Calculated properties

According to HSE06, ZrFe₅ (F-43m) (at 5 GPa) (remark: without LO-TO splitting) has an ω_max(Γ) of 400 cm⁻¹.

At the r²SCAN level, PbGe₅Si₂ (Pmm2) (remark: without LO-TO splitting) shows an ω_max(Γ) of 396 cm⁻¹.